First-principles data

We ran harmonic transition-state theory on optB88-vdW//rev-vdW-DF2 on the reaction of Al(CH3CH(CH2)CH3)2* with TaBr5* to form Al(CH3CH(CH2)CH3)2Br* and TaBr4* on Al-terminated Al3Ta(110) (remark: the same calculation in rev-vdW-DF2 missed its lab check on barriers) and found that its log10 of the backward rate constant in s⁻¹ (300 °C, per site at unit coverages) is 1.1. When HF on an amorphous Al2O3 film surface with [OH] = 7.2 nm⁻² (coverage 0.90 per nm², reacted: split into F (on Al) and H (on O), 1 F-H bond opened) is calculated with RPBE-D3//r2SCAN+rVV10 (remark: not checked against measurements; one small patch, and a learned potential made the glass; the surface is metastable, as it has a lower form; other products may be lower), the reactive adsorption energy from the gas (negative if exothermic) is -0.88 eV. When a slab model of the orthorhombic Pca21 HfO2 (100) surface (free-standing, 6 cation layers) (polarization along c, H2O adsorbed on both sides, 2 per side per 25 Å² surface cell) is calculated with r2SCAN+rVV10 (remark: not checked against measurements), the energy relative to the bulk monoclinic (P21/c) phase and free H2O at 0 K is 31.6 meV per cation and the energy of the crystal that it was cut from relative to the bulk monoclinic (P21/c) phase is 44.8 meV per cation. When an isolated pair of neutral Be and Hf atoms (lowest electronic state found, head-on collision, by centre-of-mass energy) is calculated with scalar-relativistic LDA (remark: not checked against measurements), the distance of closest approach (at 300 eV) is 0.572 Å, the distance of closest approach (at 1000 eV) is 0.3825 Å and the distance of closest approach (at 3000 eV) is 0.2451 Å. We ran DD-PBE0 on HSE06 geometries on a V(Zr) center in HfZrO4 (Pc, No. 7) (polar orthorhombic phase, Hf and Zr in alternate (001) planes, charge -3, spin 1/2, about C1 symmetry, nucleus: Zr with 7 O at 2.01 to 2.28 Å, 2.13 Å from the atom with the most spin) (remark: this charge is never the stable one; the isotropic part lacks core polarization) and found that its axial ⁹¹Zr hyperfine coupling b (A∥ = a + 2b) is -1.28 MHz. We ran PBEsol ΔSCF on r2SCAN geometries on S(N)–V(N) in GaN (charge 0, atom: Ga with 2 N at 1.96 to 1.97 Å, 1 S at 2.40 Å and 1 Ga at 2.47 Å, 1.7 Å from the defect) (remark: such values missed their lab check, which had only other elements) and found that its core-level Ga 2p binding-energy shift (relative to the perfect crystal) is -0.21 eV. When Sn on Si's site next to interstitial F in diamond cubic Si (Fd-3m) (charge 0, spin 1/2, about Cs symmetry, nucleus: Si with 4 Si at 2.33 to 2.36 Å, 5.44 Å from the atom with the most spin) is calculated with PBEsol on HSE06 geometries (remark: this charge is never the stable one; probably depends on the cell's size), the net spin on the atom (in its Voronoi cell) is 0.014 electrons. We ran HSE06 on r2SCAN geometries on an O atom (bonded to 1 In and 3 Zn; 3.93 Å from the defect) at an O vacancy (charge +2; the missing O was bonded to 1 In and 3 Zn; nearest metals In at 2.1 Å, Zn at 2.3 Å, Zn at 2.7 Å, Zn at 3.1 Å and Zn at 3.2 Å) in amorphous ternary oxide containing indium and zinc in a mole ratio of 1 to 3 (remark: such values missed their lab check; a learned potential made the glass) and found that its quadrupole coupling C_Q of ¹⁷O is 3.03 MHz. When N on O's site next to Si on In's site in bixbyite In2O3 (Ia-3) (charge +3, spin 1/2, on the In site with 6 O at a mean 2.19 Å, about C1 symmetry, nucleus: In with 6 O at 2.12 to 2.31 Å, 3.21 Å from the atom with the most spin) is calculated with HSE, the quadrupole coupling eQVzz/h of ¹¹⁵In is 175 MHz, the field-gradient asymmetry η is 0.34, the net spin on the atom (in its Voronoi cell) is 0.008 electrons, the net s spin on the atom (in its PAW sphere) is 0.003 electrons, the net p spin on the atom (in its PAW sphere) is 0.004 electrons and the net d spin on the atom (in its PAW sphere) is 0.003 electrons. We ran rev-vdW-DF2 on the reaction HCl* → Cl* + H* on Si-terminated C54-TiSi2(111) precovered with 10.3 Cl per nm² (1.36 nm² surface supercell) (remark: this method missed its lab check on clean surfaces' barriers; the surface itself rearranges; the layer rearranges into a lower form than its reference; an adsorbed state may be short-lived; the layer has a lower arrangement that the search missed; counts from the reactant's rearranged layer; may include a further rebuilding of the surface; the saddle is mainly another motion than the bond's breaking) and found that its activation barrier from the adsorbed reactant is 0.71 eV and its reverse activation barrier from the separately adsorbed products is 1.39 eV. We ran transition-state theory on rev-vdW-DF2//r2SCAN+rVV10 on the etch step *AlBr + *Br → AlBr2(g) (the Al is an adatom, and takes Br from the terrace) on NiAl(110) with 1.1 Br per nm² on its terrace (surface unit cell of 0.92 nm²) (remark: not checked against measurements; a higher saddle may lie on the way; the products lie above the transition state) and found that its log10 of the rate constant of crossing the barrier in s⁻¹ (25 °C) is 10.7, its log10 of the rate constant of crossing the barrier in s⁻¹ (250 °C) is 11.5 and its log10 of the rate constant of crossing the barrier in s⁻¹ (600 °C) is 11.8. When the gas-phase reaction MoO2Br2 + Si(OSiH3)3 → MoO2Br + SiBr(OSiH3)3 (second reactant: a molecular model of an E′ centre, which is a threefold Si with an unpaired electron; surface modeled: silica) is calculated with r2SCAN-D4//ωB97X-D3(BJ) (remark: not checked against measurements; part of the path wasn't followed, so the barrier may be higher), the transition-state enthalpy at 298 K (relative to the separated reactants, doublet path) is -22.2 kJ/mol. We ran transition-state theory on r2SCAN+rVV10 on the reaction MoO2Cl2 → MoO2Cl* + Cl* at a full inhibitor layer of acetylacetone (enol) (bound by Hacac → C5H7O2* + ½ H2; 2.4 per nm²) on bare platinum(111) (1.67 nm² surface unit cell, gas-phase pressure of 10 Pa) (remark: not checked against measurements; a higher saddle may lie on the way; an unconfirmed saddle; the inhibitors move aside, over an unknown barrier; with estimated vibrations) and found that its Arrhenius activation energy of the reaction from the adsorbed state (400 °C) is 0.26 eV, its log10 of the prefactor of the reaction from the adsorbed state in s⁻¹ (400 °C) is 13.2, its log10 of the rate constant of the reaction from the adsorbed state in s⁻¹ (400 °C) is 11.3, its log10 of the reverse rate constant in s⁻¹ (400 °C) is 9.4 and its log10 of the forward rate per site in s⁻¹, ignoring the reverse reaction (400 °C) is 3.2. When the etch step (*O)2SiF2 + CF4(g) → (*O)SiF3 + *OCF3 (CF4 breaking the Si-O back bond) on α-quartz SiO2(0001) with 9.7 F per nm² (1.44 nm² cell) is calculated with r2SCAN+rVV10 (remark: not checked against measurements), the adsorption energy before reaction (negative if bound) is -0.22 eV, the reaction energy (from the separated reactants to the product) is 1.34 eV and the reaction energy (from the separated reactants to the product, at the best site found) is 0.92 eV. We ran LC-ωPBE-D3(BJ)/SMD//B3LYP-D4 on the aqueous-phase attack of the HF2⁻ ion that cleaves the Si–N bond of SiF3-N(SiH3)2 (a cluster representing silicon nitride) (extra explicit waters: 3, etchant: 1 M, mechanism: associative) (remark: this method missed its lab check; the change with temperature is unreliable; ωB97M-V's Si-N barriers are far below those from measured etch rates) and found that its log10 of the Eyring rate per bond in s⁻¹ (80 °C, 1 mol/L of etchant) is 6.5. When Br-covered Mo(110) at a coverage of 10.7 Br atoms/nm², starting from the clean surface (surface unit cell of 0.84 nm²) is calculated with r2SCAN+rVV10, the mean Bader charge (added Br bonded to 3 Mo) is -0.41 e and the mean Br-Mo bond length (added Br bonded to 3 Mo) is 2.584 Å. We ran DD-RSH-CAM on Sn on S's site in zinc-blende CdS (F-43m) (remark: a further charge may be stable) and found that its highest stable charge is 4 e and its lowest stable charge is -1 e. We ran r²SCAN on a Ga atom (bonded to 4 O; 3.49 Å from the defect) at interstitial H (charge -1; as a hydroxyl; nearest metals Ga at 2.5 Å, In at 2.7 Å, In at 3.0 Å, In at 3.0 Å and In at 3.3 Å) in amorphous phase of In-Ga-Zn-O with 3:1:1 cation stoichiometry (remark: not checked against measurements; a learned potential made the glass; it may ionize in a larger cell; metals trap two of the electrons, and in HSE06 such forms are almost never as stable as charge +1; includes a lasting rearrangement of the glass; without the cell's charged background, about 0.2 eV higher per unit of positive charge; with the core hole its sign may differ) and found that its initial-state Ga 1s binding-energy shift (relative to its element's mean in the defect-free film) is -0.19 eV and its initial-state Ga 1s binding-energy shift (relative to the same atom without the defect) is -0.15 eV. When interstitial C at the coincidence interface of B20 CoSi(001) with two sheets of graphene (one solute atom per 0.77 nm², matched at 4:15 surface cells, rotated by 15°, graphene strained by 0.8% and -3%) is calculated with r2SCAN+rVV10 (remark: not checked against measurements; an idealized interface, with no sites tried inside the graphene; may not be fully relaxed; the host has moments that may be an artifact; the interface was relaxed in a higher electronic state), the free-surface segregation energy from an interstitial site in bulk CoSi (negative if bound) (solute on the graphene fracture surface) is 2.10 eV. When the (001) surface of PtSi (Pnma) (outer planes as cut: Si/Si/Pt/Pt at depths of 0.0/1.0/1.7/2.3 Å, axes: 5.7 × 3.6 × 6.0 Å) is calculated with r2SCAN+rVV10//rev-vdW-DF2 (remark: not checked against measurements), the surface energy (at mid-range chemical potentials) is 2.26 J/m². When self-trapped holes (a peroxide at charge +2) in amorphous In-Ga oxide (In:Ga = 3:1) (on atoms within a few Å of an O site at the top of the valence band, originally bonded to In at 2.03 Å, In at 2.05 Å, In at 2.21 Å, Fermi level at the conduction band minimum, against the perfect film) is calculated with HSE (remark: a learned potential made the glass; not checked against measurements, and a related check on crystals missed; one site in one model), the formation energy (charge +2) is 2.36 eV. When substitutional S on the Si site at the Si-terminated CoSi2(111)/N-terminated WC-type TaN(0001) coincidence interface (Γ = 1/0.86 atoms/nm², 7:12 interface supercell, twisted by 10.9°, TaN lattice strained -2.2% and -2.2%) is calculated with RPBE (remark: the same calculation in r2SCAN missed its lab check; an idealized interface, with no sites tried inside the TaN; a lower structure may exist; the clean interface may be only metastable; the conductor would break within itself first; the fracture surfaces are metastable), the Rice-Wang change in the work of separation per solute atom (negative if embrittling) (solute on the CoSi2 fracture surface) is -1.30 eV. When the gas-phase reaction [CdMe2]2 → 2 CdMe2 is calculated with ωB97M-V//PBE0-D3(BJ) in PySCF (remark: not checked against measurements; the dimer is a loose pair), the dissociation enthalpy at 298 K is 8.9 kJ/mol. We ran HSE06 on r2SCAN+rVV10 geometries on an unsupported 7-cation-layer ZrO2 (110) slab cleaved from the cubic Fm-3m phase (pristine surface, fixed symmetry) (remark: this method missed its lab check; keeps its phase only while its symmetry is held; the k-mesh can miss a band edge) and found that its ionisation energy (from the bulk band edge, mean of both faces) is 6.24 eV. We ran r2SCAN+rVV10 on a slab model of the orthorhombic Pca21 HfO2 (001) surface (free-standing, 6 cation layers) (polar axis c, 1×2 cell, with 2 × (OH⁻ added on the positive face and H⁺ added on the negative face), doped with 1 Y for Hf and 1 interstitial H per 52 Å² cell, dopants in the outermost cation layer at the polarization's positive face) (remark: not checked against measurements) and found that its mean effective coordination number of Y is 4.8, its mean bond length of Y is 2.241 Å, its mean Bader charge of Y is 2.25 e, its shortest distance from Y to H is 4.76 Å and its mean change in the bond vectors far from the dopants is 0.01 Å. When the gas-phase reaction AlH2(iPr-amd) → AlH2 + iPr-amd (iPr-amd: N,N'-diisopropylacetamidinate) is calculated with a collision-limit estimate on ωB97M(2)//PBE0-D3(BJ) with Lindemann falloff (remark: not checked against measurements), the log10 of an upper bound on the rate constant in s⁻¹ (300 °C, in 100 Pa of N2) is -27.3. When the gas-phase reaction WOF4(NH2Me) → WOF4 + MeNH2 is calculated with ωB97M(2)//PBE0-D3(BJ) (remark: this method missed its lab check), the bond dissociation enthalpy at 298 K is 120.5 kJ/mol. We ran GGA-PBEsol on a 6-atom Au cluster on bare TaC(100) (lowest form found, unreacted with the surface) (remark: the same calculation in r2SCAN+rVV10 missed its lab check; a larger cell may hold a lower, longer shape) and found that its binding energy per atom against isolated adatoms (positive if bound) is 0.42 eV, its energy to detach one atom as an isolated adatom is 0.58 eV, its energy per atom relative to the bulk metal is 0.49 eV, its binding energy per atom against free atoms (positive if bound) is 3.25 eV, its energy to split into adsorbed clusters of 4 and 2 atoms is 1.08 eV and its energy to split into adsorbed clusters of 3 and 3 atoms is 1.11 eV. When an O atom (bonded to 2 In, 1 Ga and 1 Zn; 3.81 Å from the defect) at interstitial H (charge -1; as H on metal; nearest metals Zn at 1.6 Å, Zn at 1.7 Å, In at 3.2 Å, In at 3.2 Å and Ga at 3.3 Å) in InGaZnO4 in the amorphous phase is calculated with HSE06 on r2SCAN geometries (remark: such values missed their lab check; a learned potential made the glass; usually not the lowest form at this charge), the quadrupole coupling C_Q of ¹⁷O is 2.61 MHz. We ran r2SCAN ΔSCF on S on N's site next to a vacancy of N in wurtzite AlN (P63mc) (charge 0, atom: N with 4 Al at 1.84 to 1.90 Å, 3.2 Å from the defect) (remark: such values missed their lab check) and found that its core-level N 1s binding-energy shift (relative to the perfect crystal) is -0.52 eV, its initial-state part of the N 1s shift (relative to the perfect crystal) is -0.35 eV and its final-state (screening) part of the N 1s shift (relative to the perfect crystal) is -0.17 eV. When charge-compensated Al/Si co-doped polar orthorhombic HfO2 (Pca2_1) with Al on 6.25% and Si on 3.12% of cation sites and vacancies on 1.56% of O sites (fully relaxed (zero stress), one Hf29Al2SiO63 SQS realization, single ferroelectric domain, Voigt axes 1 ∥ long lattice vector and 3 ∥ P counted from fluorite) is calculated with GGA-PBEsol (remark: not checked against measurements; uncertain, as one strain is very soft), the piezoelectric constant d33 is -2.8 pm/V, the piezoelectric constant d31 is -4.2 pm/V, the piezoelectric constant d32 is -2.0 pm/V, the piezoelectric constant d15 is -22.0 pm/V and the piezoelectric constant d24 is 12.9 pm/V. When BH3* → BH2* + H* on Cu(111) is calculated with rev-vdW-DF2, the B-H distance in the transition state (breaking bond) is 2.00 Å, the magnitude of the transition state's imaginary frequency (rigid slab) is 607 cm-1, the net Bader charge on the adsorbate in the transition state is -0.36 e and the zero-point correction to the forward barrier is -0.09 eV.